| formula | space group | case | method | E_form [eV per atom] |
|---|---|---|---|---|
| W₄TaZrHf₂Si₄ | No. 39 | 2 + 2 superlattice | PET-OMat-S (machine-learned potential) | -0.39 |
| Y₈ON | No. 5 | 1 + 1 superlattice | SevenNet-0 (machine-learned potential) | -0.88 |